Calculated properties

amorphous-like RuO2 layer on Ru(0001) with 3.8 surface OH per nm² (modelling Ru's native oxide), HfCl4 adsorbed on a full inhibitor layer of acetylacetone (enol) (bound by Hacac + OH* → C5H7O2* + H2O; 2.5 per nm²), 1.57 nm² cell by transition-state theory on optB88-vdW//r2SCAN+rVV10 (remark: not checked against measurements; its electronic state is in doubt; one patch of a glass that a learned potential made; with estimated vibrations) => Arrhenius activation energy of molecular desorption (250 °C) 1.66 eV, log10 of the rate constant of molecular desorption in s⁻¹ (150 °C) -1.1, log10 of the rate constant of molecular desorption in s⁻¹ (250 °C) 2.7, log10 of the rate constant of molecular desorption in s⁻¹ (350 °C) 5.3